First-principles data

Formula	Space group	Case	Functional	Remark	Result
Y$_4$Sc$_3$InN$_8$	P2/m	uniaxial [001] strain of -2%	PBEsol	doubtful: the gap is so narrow that the bands may be inverted	effective mass of electrons 0.22 m₀
In8GeSiO16	P-1	at 6 GPa	PBE0@PBE	-	calculated electronic band gap 3.60 eV